Simulation summary

the reaction SiH4* → SiH3* + H* on Mo(110) precovered with 8.9 Cl per nm², 1.12 nm² cell | rev-vdW-DF2 (remark: this method missed its lab check on clean surfaces' barriers; an adsorbed state may be short-lived; it may split as it lands; the layer rearranges into a higher form than its reference, and a lower one may exist; the barrier may be far too high, as the top wasn't joined to the reactant; getting through the layer probably has a higher barrier; no saddle, as the path falls straight to the products) | proposed-path barrier height above the adsorbed initial state 0.39 eV